monoclinic HfO$_2$, Cd-for-Hf substitution (CdHf), charge -1, spin 1/2, about C1 symmetry, nucleus: Hf with 7 O at 2.04 to 2.25 Å, 2.13 Å from the atom with the most spin / DD-PBE0 on HSE06 geometries (remark: this charge is never the stable one; the isotropic part lacks core polarization) / isotropic component of the ¹⁷⁷Hf hyperfine tensor -16.9 MHz / ¹⁷⁷Hf anisotropic hyperfine parameter b (A∥ = a + 2b) -0.73 MHz